{"compound": "wurtz-kesterite Ag2ZnSiS4", "method": "r2SCAN", "lowest zone-center optical phonon frequency (negative if imaginary) [cm^-1]": 34.10}
{"compound": "cubic RuAgZnSn", "space_group": "F-43m, cubic", "method": "MACE-MPA-0 (machine-learned potential)", "lowest zone-center optical phonon frequency (negative if imaginary) [cm^-1]": 102.3}